Formula	Symmetry	Functional	Remark	Formation energy referenced to the I4/mcm phases of Pt3Al and Pt3Ga [meV atom⁻¹]
ordered Pt3Al0.75Ga0.25	P-42m, No. 111	BEEF-vdW	doubtful: it includes the strain energy of another functional's geometry	-0.156